Simulation summary

At the PBEsol ΔSCF on r2SCAN geometries level, a vacancy on the oxygen sublattice in wurtzite beryllium oxide (charge -2, atom: Be with 3 O at 1.72 to 2.24 Å and 3 Be at 2.03 to 2.23 Å, 1.2 Å from the defect) (remark: such values missed their lab check, which had only other elements) shows a core-level Be 1s binding-energy shift (relative to the perfect crystal) of -2.75 eV.

At the ωB97M-V/SMD//B3LYP-D4 with no outer waters level, the aqueous [Cd(H2PO4)(H2O)5]⁺ ion (octahedral, singlet, ligand bound by 1 phosphoryl O, protonated at phosphoryl O ×2; ligand, in any protonation state: phosphate) shows a Wiberg bond order from Cd to the ligand's phosphoryl O of 0.13, a lowest Wiberg bond order from Cd to water of 0.10 and a highest Wiberg bond order from Cd to water of 0.11.

At the ωB97M-V//ωB97X-D3(BJ) level, gaseous V(OMe)2⁻ (triplet, anion of: dimethoxovanadium) (remark: the singlet is spin-contaminated, so the true gap is probably about twice this) shows an electronic energy of the singlet relative to the triplet of 0.46 eV.

According to PBEsol ΔSCF on r2SCAN+rVV10 geometries, a Zr atom (in a molecule with no bond to the surface; bonded to 4 N) of intact adsorbed Zr(NMe2)4 on amorphous SiO2 bearing 4.1 silicon-bound CH3 groups per square nanometer (coverage 0.69 per nm²) (remark: not checked against measurements; one small patch, and a learned potential made the glass; less sure for a transition metal in a compound) has a core-level Zr 3d5/2 binding-energy shift (relative to Zr bonded to 4 N in gaseous Zr(NMe2)4) of -0.70 eV.

According to rev-vdW-DF2 on r2SCAN+rVV10 geometries, the reaction Hf-O + NH3 → Hf-NH2 + H-O of one molecule with one Hf-O bond in HfSiO4 in non-crystalline form (at one 1.93 Å bond picked for a low transition state, with the attacked Hf bonded to 6 O, and the leaving O to 2 Hf at an angle of 144° to the bond) (remark: barely checked against measurements; a learned potential made the glass; other bonds change too; probably about 0.2 eV too low, to judge by coupled cluster on molecules; the search is unsure in glasses with a metal; the attacked bond doesn't fully break) has a transition-state energy (relative to the free gas and the empty glass) of -0.14 eV.

At the scalar-relativistic PBE0 level, a neutral Cu atom interacting with a neutral Ga atom in vacuum (lowest electronic state found, head-on collision, by centre-of-mass energy) (remark: not checked against measurements) shows a distance of closest approach (at 1000 eV) of 0.554 Å and a distance of closest approach (at 3000 eV) of 0.3891 Å.

At the HSE06 level, interstitial nickel in baddeleyite-type hafnium oxide (charge +3, spin 1/2, about C1 symmetry) shows a net spin on all the Hf atoms of 0.00 electrons, a net spin on all the Ni atoms of 0.96 electrons and a net spin on all the O atoms of 0.04 electrons.

At the DD-PBE0 on HSE06 geometries level, platinum substituting for gallium in IGZO (P2/m) (Ga and Zn ordered in rows, charge 0, spin 1/2, about Cs symmetry, nucleus: Pt with 5 O at 2.02 to 2.18 Å, part of the defect and with the most spin) shows a net spin on the atom (in its Voronoi cell) of 0.607 electrons.

At the transition-state theory on HSE06-D3(BJ)//r2SCAN+rVV10 level, butanal adsorbed on NH2/NH3-terminated AlN(0001), with NH2 on 3/4 and NH3 on 1/4 of the topmost Al atoms (1.00 nm² cell) (remark: not checked against measurements; a lower, reacted state exists; the polar slab has an unscreened field) shows a Arrhenius activation energy of molecular desorption (250 °C) of 0.36 eV, a log10 of the rate constant of molecular desorption in s⁻¹ (150 °C) of 12.2 and a log10 of the rate constant of molecular desorption in s⁻¹ (250 °C) of 13.0.

At the vdW-DF2 level, CO2 on the bare platinum (111) surface (coverage 0.94 per nm², intact) (remark: the same calculation in r2SCAN+rVV10 missed its lab check) shows an adsorption energy (negative if bound) of -0.18 eV.

At the CCSD(T)//ωB97X-D3(BJ) level, the gas-phase dissociative ionization e⁻ + AlBr3(NCMe) → AlBr2(NCMe)⁺ + Br + 2 e⁻ (NCMe: acetonitrile) (remark: not checked against measurements) shows a thermochemical threshold energy at 0 K of 10.19 eV.

At the r2SCAN ΔSCF on r2SCAN+rVV10 geometries level, an O atom (in C2HF3O2; bonded to H and C) of reacted CF3COOH (inserted into a surface Si-Si bond) on Si(100)-(2×1) with two Cl atoms per dimer, one at each end (coverage 0.85 per nm²) (remark: not checked against measurements; other products may be lower) shows a core-level O 1s binding-energy shift (relative to O bonded to H and C in gaseous CF3COOH) of -2.64 eV, an initial-state part of the O 1s shift (relative to O bonded to H and C in gaseous CF3COOH) of -0.26 eV and a final-state (screening) part of the O 1s shift (relative to O bonded to H and C in gaseous CF3COOH) of -2.38 eV.

According to PBEsol + a wind-force scattering model, the vacancy-mediated Si self-diffusion jump in calcium monosilicide (Cmcm) (3.9 Å jump with fractional vector 0, 0, -1) (remark: the same calculation in r2SCAN missed its lab check) has an electron-wind coefficient K, the wind's effective charge times the resistivity (negative if pushed along the electron flow) (current along the jump) of -310 μΩ cm.

According to ωB97M-V//ωB97X-D3(BJ), e + ZnCl(NSi2H6) → Cl + Zn(NSi2H6)+ + 2e (dissociative ionization, gas phase) (remark: not checked against measurements) has a thermochemical threshold energy at 0 K of 12.68 eV.

At the r2SCAN+rVV10 level, the reaction C5H9O2* + H* → tBuCOOH at a full inhibitor layer of pivalic acid (bound by tBuCOOH + OH* → C5H9O2* + H2O; 3.6 per nm²) on amorphous Al2O3 with 7.2×10¹⁴ OH/cm² (1.11 nm² cell) (remark: this method missed its lab check on layers' densities and losses; one patch of a glass that a learned potential made; the slab has a lower form) shows an activation barrier of 0.98 eV, a reaction energy (to the adsorbed products) of 0.55 eV, a reaction energy (to the separated products) of 1.66 eV and a desorption energy of the gaseous product of 1.12 eV.

According to r2SCAN on rescaled PBEsol geometries, a suspended (0001)-oriented film, 1.19 nm in thickness, of cobalt (P63/mmc) (6 atomic layers) (remark: this method missed its lab check on elements' work functions) has a work function of 4.96 eV.